Crystal	Space group	Case	Functional	Remark	Substitution energy [eV]
Ti3Nb13	Amm2	Ta_{Nb} defect (site 3 of 7), substituted fraction x = 1/26	HSE06	doubtful: the cells may differ in a second way, such as a distortion that only some of them made, so their differences needn't come from the stated change	-0.10
In5GaP3As3	Pm	Al substituting for In (site 2 of 5), 1 in 10	r²SCAN+rVV10	-	-0.65
WMoSeTe3	P3m1	Bi_{Mo} defect (site 1 of 2), substituted fraction x = 1/6	r²SCAN+rVV10	-	3.99
LaAgZn2	Fm-3m	Sn_{Zn} defect, substituted fraction x = 1/16	HSE06	-	-0.46
PdCu6Zn	P-6m2	Cd_{Pd} defect, substituted fraction x = 1/6	PET-OMat-S (machine-learned potential)	-	0.69
ZrVCu2Ge4	P4mm	Ga_{Ge} defect (next to 4 Cu and 4 V), substituted fraction x = 1/16	PET-OMat-S (machine-learned potential)	-	-0.19
Ti3Ta2C4	C2/m	Pb substituting for Ta, 1 in 6	r2SCAN	-	5.29
MgCd2Hg4Te7	P1	Ag_{Hg} defect (site 2 of 4), substituted fraction x = 1/8	HSE06	-	0.88
WC-type ZrTe	-	vanadium replacing zirconium, substituted fraction x = 1/18	r2SCAN	doubtful	2.13
tetragonal SrHfO3	I4/mcm	In substituting for Sr, 1 in 8	r²SCAN+rVV10	-	5.69
cubic SnO2	Pa-3	As_{O} defect, substituted fraction x = 1/16	LDA	doubtful: it includes the strain energy of another functional's geometry	7.09
L12 ScIr3	-	Nb_{Sc} defect, substituted fraction x = 1/8	SOGGA11	doubtful: it includes the strain energy of another functional's geometry	-0.45
stannite Cu2CdGeSe4	I-42m	Mo_{Ge} defect, substituted fraction x = 1/5	LDA	doubtful: it includes the strain energy of another functional's geometry	1.35
KAgF6	R-3m	Hg substituting for Ag, 1 in 4	revTPSS	doubtful: it includes the strain energy of another functional's geometry	0.88
Fe4CoB2Si	Fmmm	Ga_{B} defect, substituted fraction x = 1/8	HSE06	doubtful: it includes the strain energy of another functional's geometry	1.09
beta-Y2Si2O7	C2/m	Ag substituting for Y, 1 in 6	HSE06	doubtful: it includes the strain energy of another functional's geometry	12.00